Simulation summary

LaLuAg₂Cu₂Zn₆ in Imm2, No. 44 (+0.8% isotropic strain within the (010) plane) was studied in DFT (r2SCAN), where its softest optical mode frequency at q = 0 (negative if unstable) equals 51.87 cm^-1.
CdSiF6 in R-3 was studied in PET-MAD-S 1.6+D3(BJ) (machine-learned potential), where its bulk modulus B equals 34 GPa.